Calculated properties

Formula; System; Method; Remark; Kinetic energy of the projectile (at 42.3 fs) [eV]; Kinetic energy of the projectile (at 61.7 fs) [eV]; Kinetic energy of the projectile (at 101.8 fs) [eV]; Kinetic energy of the projectile (at 141.9 fs) [eV]; Kinetic energy of the projectile (at 210.9 fs) [eV]; Kinetic energy of the projectile (at 243.9 fs) [eV]
H/Si(100)-(2×1) at 1 ML, one H on every dimer atom, with 6.8 per nm² of the H exchanged for F; one impact of a neutral 25 eV Ar atom, θ = 0°, impact point 0.1 Å from the uppermost Si atom, impact parameter 0.59 Å to an F at +1.5 Å and 0.10 Å to an Si at 0 Å relative to the top, Ts = 0 K, depth positive below the highest host atom, negative above; r2SCAN molecular dynamics; one trajectory, not a mean; 4.29; 0.87; 0.38; 0.52; 0.79; 0.79